Formula	Symmetry	Case	Method	Remark	Result
rock-salt BaTe	Fm-3m	-	DFT-PBEsol	-	G_Hill 17.84 GPa; VRH Young's modulus 45.15 GPa; elastic stiffness c11 78.36 GPa; elastic stiffness c12 9.00 GPa; elastic stiffness c44 11.04 GPa; Hill-averaged Poisson ratio 0.266
AgCu₄(001) slab	C2/m, no. 12	12.4-Å-thick slab	r2SCAN+D3(BJ)-ATM	-	work function 4.28 eV
BaIn₂Te₄(101) slab	P4/nbm, no. 125	13.6-Å-thick slab	MS-PBEl	doubtful: it includes the strain energy of another functional's geometry	specific surface energy 0.34 J m-2
Rh₅Pt₂(101) slab	I4/mmm, no. 139	8.0-Å-thick slab	DFT-PBEsol	-	electronic density of states near the Fermi level (within about 0.2 eV) 1.724 states/eV per atom